Simulation summary

rev-vdW-DF2 run on MoN_ads → Mo_ads + N_ads on the (110) surface of molybdenum finished: TS Mo···N distance (bond cleavage) = 2.98 angstrom, abs(ν_imag) at the TS, rigid slab = 53 cm⁻¹, net adsorbate charge at the transition state from Bader analysis = -1.20 e, ZPE correction to E_a,fwd = -0.02 eV
scalar-relativistic ωB97M-V run on an isolated pair of neutral Al and Cl atoms, lowest electronic state found, relative to the separate atoms (remark: not checked against measurements) finished: E_int at R = 0.9 Å = 91.19 eV, E_int at R = 1 Å = 62.53 eV, E_int at R = 1.1 Å = 41.72 eV, E_int at R = 1.2 Å = 26.29 eV, E_int at R = 1.3 Å = 15.24 eV, E_int at R = 1.4 Å = 7.660 eV
r2SCAN+rVV10 run on ZrF₄ (bulk) (C2/c), etch reaction ZrF4(s) + 2 HCl(g) → ZrF2Cl2(g) + 2 HF(g) finished: overall reaction energy per atom removed = 2.98 eV
DFT (PBEsol) run on beryllium-doped tetragonal Hf₀.₅Zr₀.₅O₂ (space group P42/nmc) with Be on 3.12% of its cation sites and compensating vacancies on 1.56% of its O sites, fully relaxed, single Zr₁₆Hf₁₅BeO₆₃ SQS (remark: the same calculation in r2SCAN+rVV10 missed its lab check; the tetragonal cell is distorted, and is tetragonal only on average; the cell is held, and may deform if free) finished: ⟨ε^S⟩, static relative permittivity = 41.5, smallest eigenvalue of the static ε_r tensor at zero strain change = 20.9, intermediate principal static dielectric constant at constant strain = 47.2, highest principal component of the static clamped-strain permittivity = 56.6
r2SCAN on r2SCAN+rVV10 geometries run on pristine W(110), C atom (in C5MoO5; bonded to O and Mo, and to 3 W of the surface; C-O 1.39 Å, C-Mo 2.22 Å, C-surface W 2.12 to 2.23 Å) of the adsorbed product of the step Mo(CO)6 → Mo(CO)5* + CO*, θ = 0.88 nm⁻² (remark: the product may have lower forms) finished: ground-state QTAIM charge of C = -0.41 e, Bader charge on C in the core-hole state, including the charge of the hole = -0.84 e, adsorbate Bader electron gain in the core-hole state (overstates charge transfer) = 1.07
B2GP-PLYP-D3(BJ)//ωB97X-D3(BJ) run on the gas-phase dissociative electron attachment e⁻ + InH(OiPr) → InH + OiPr⁻ (remark: not checked against measurements) finished: reaction threshold energy from thermochemistry at 0 K = 0.18 eV
ωB97M-V//ωB97X-D3(BJ) run on gas-phase ligand-exchange reaction SiCl(CH₃)₃ + Zn(C₂H₅)₂ → Si(CH₂CH₃)(CH₃)₃ + Zn(C₂H₅)Cl finished: Eckart transmission coefficient for the highest-energy transition state at 100 °C = 1, Eckart transmission coefficient for the highest-energy transition state at 200 °C = 1, Eckart transmission coefficient for the highest-energy transition state at 300 °C = 1, Eckart transmission coefficient for the highest-energy transition state at 400 °C = 1
r2SCAN meta-GGA run on amorphous In-Ga-Zn oxide (In:Ga:Zn = 2:1:2), Zn atom (neighbours O at 1.93, 1.95 and 1.98 Å; H at 1.64 Å; nearest metal In at 2.82 Å; 1.64 Å from the defect) at interstitial H (charge -1; as H on metal; nearest metals Zn at 1.6 Å, In at 2.0 Å, Zn at 2.8 Å, Zn at 3.5 Å and Zn at 3.6 Å) (remark: such values missed their lab check; a learned potential made the glass; usually not the lowest form at this charge) finished: ⁶⁷Zn NQCC (C_Q) = -18.3 MHz, η (EFG) = 0.82
HSE06 hybrid DFT run on 4H-SiC (P6₃mc, no. 186), Ti interstitial, μ_tot(q = +2) = 2 μB, μ_tot(q = +1) = 3 μB finished: configuration-coordinate difference ΔQ between the q = +2 and q = +1 equilibrium geometries = 0.74 amu^½ Å, largest atom displacement on changing charge state, +2/+1 = 0.05 angstrom
r2SCAN meta-GGA run on amorphous In-Ga oxide (In:Ga = 1:2), Ga atom (bonded to 4 O; 3.97 Å from the defect) at an O vacancy (charge +2; the missing O was bonded to 4 Ga; nearest metals Ga at 2.1 Å, Ga at 2.1 Å, Ga at 2.1 Å, Ga at 2.2 Å and Ga at 3.3 Å) (remark: not checked against measurements; a learned potential made the glass; without the cell's charged background, about 0.2 eV higher per unit of positive charge; with the core hole its sign may differ) finished: initial-state Ga 1s binding energy relative to the average for gallium in the defect-free film = 0.42 eV, initial-state chemical shift of the Ga 1s XPS binding energy from the same atom's defect-free value = 0.43 eV
rev-vdW-DF2 run on Si₂Cl₆ adsorbed on Si-terminated t-MoSi₂(112) finished: zero-point energy change on adsorption (ΔZPE) = 0.02 eV, net adsorbate charge (Bader partitioning of the electron density) = -0.08 e, ΔWF on adsorption, 1.24 nm² per adsorbate = -0.10 eV, highest harmonic vibrational frequency of the adsorbate = 584 cm⁻¹
PBEsol (partly with r2SCAN force constants) + T-matrix and Boltzmann transport run on zinc-blende BP (F4̄3m, no. 216), substitutional W on the B site, defect density 1e20 cm-3, +1 charge state, 2 unpaired spins, 300 K, BTE-RTA, electron-phonon scattering not included (remark: the same calculation in r2SCAN missed its lab check on dopants that give free carriers; leaves out scattering by the defect's spin or reorientation; from a small supercell, whose images affect the defect strongly) finished: ν at 50% cumulative κ_L = 5.7 THz, phonon mean free path (MFP) at which cumulative κ reaches 50% of the total = 79 nm
rev-vdW-DF2 run on atomic H adsorbed on Al-terminated RuAl(100) precovered with 9.3 Al per nm², A = 1.07 nm² (remark: this method missed its lab check on clean surfaces) finished: formation energy with H₂(g) as the reference state = -0.09 eV, change in adsorption energy relative to the clean surface (positive = weaker binding) = 0.11 eV
LAK on r2SCAN geometries run on melt-quenched amorphous InGaZnO₄ (quench rate 270 K/ps), O atom (bonded to 1 Ga and 2 Zn; to 1 Ga and 3 Zn without the defect; 2.23 Å from the defect) at interstitial H (charge +1; as a hydroxyl; nearest metals Ga at 2.4 Å, Zn at 2.5 Å, Zn at 2.6 Å, In at 2.9 Å and Zn at 2.9 Å) (remark: such values missed their lab check; a learned potential made the glass; includes a lasting rearrangement of the glass) finished: NQCC C_Q for ¹⁷O = 3.99 MHz
transition-state theory with Eckart tunneling on r2SCAN-D4//ωB97X-D3(BJ) run on gas-phase protolysis Ru(CH3)Cp(CO)2 + HCl → RuCpCl(CO)2 + CH4 (remark: the same calculation in ωB97M-V missed its lab check on rates; one step's saddle wasn't found in DFT) finished: common logarithm of the high-pressure limiting rate coefficient in cm³ molecule⁻¹ s⁻¹ at 100 °C = -24.2, common logarithm of the high-pressure limiting rate coefficient in cm³ molecule⁻¹ s⁻¹ at 200 °C = -21.9, common logarithm of the high-pressure limiting rate coefficient in cm³ molecule⁻¹ s⁻¹ at 300 °C = -20.3, common logarithm of the high-pressure limiting rate coefficient in cm³ molecule⁻¹ s⁻¹ at 400 °C = -19.2
HSE06 on r2SCAN+rVV10 geometries run on a (111) superlattice of rock-salt SrO and BaO, 2 and 1 cation planes in turn, stress-free (remark: not checked against measurements) finished: energy relative to 0.667 rock-salt SrO + 0.333 rock-salt BaO = 41.4 meV per formula unit